Within LDA on r2SCAN+rVV10 geometries, a free-standing (111) film of 5 cation layers cut from polar orthorhombic (Pca21) Hf0.5Zr0.5O2 (polar axis c, Hf and Zr in alternate planes, with 3 H2O taken up on each face per 45 Å² cell) (remark: not checked against measurements) is found to have an E(parent bulk) − E(monoclinic P21/c bulk) of 43.3 meV per cation.
Within r2SCAN+rVV10, an unsupported 5-cation-layer HfO2 (100) slab cleaved from the cubic Fm-3m phase (bare, held to its symmetry) (remark: not checked against measurements) is found to have an E(parent bulk) − E(monoclinic P21/c bulk) of 203.1 meV per cation.
Within r2SCAN+rVV10, a nonpolar o-phase (Pbcn) ZrO2 (101) film with 8 layers of metal ions and vacuum on both sides (indexed on a 5.0 × 5.6 × 5.2 Å cell, with 3 H2O taken up on each face per 41 Å² cell) (remark: not checked against measurements) is found to have an E(parent bulk) − E(monoclinic P21/c bulk) of 142.5 meV per cation.